DFT results

[r²SCAN on r²SCAN+rVV10 geometries] freestanding anatase (I41/amd) TiO2 (101) slab with 6 cation layers, (2×1) surface supercell, unpassivated, 2 Lu_Ti + 1 V_O per 39 Å², dopants in the top cation layer (remark: the same calculation in r2SCAN+rVV10 missed its lab check): Lu segregation energy relative to the film center, negative when favorable = -0.124 eV per Lu
[LDA on r²SCAN+rVV10 geometries] m-HfO2 (-111) slab in vacuum (P21/c, 6 cation layers), clean film with 2 Lu on the Hf sublattice and 1 O vacancy per cell (A = 44 Å²), Lu in the second-outermost cation layer (remark: the same calculation in r2SCAN+rVV10 missed its lab check; includes a move of the O vacancy to the surface): Lu segregation energy relative to the film center, negative when favorable = -0.606 eV per Lu